AgBi₂RhO₆ (R3) by r²SCAN → C11 180 GPa, C12 110 GPa, C13 93.1 GPa, C33 114 GPa, C44 31.8 GPa, C14 -1.9 GPa